Computed values

Task: estimate the LDA result for Mg substituting for Ti in Ti2PbC [P63/mmc] (1 in 16) (remark: doubtful: it includes the strain energy of another functional's geometry).
Answer: ΔE_sub 1.8 eV

Q: What does PBE give for NiAs-type CrSb(10-10) surface (10.4 Å thin film)?
A: The work function is 4.8 eV.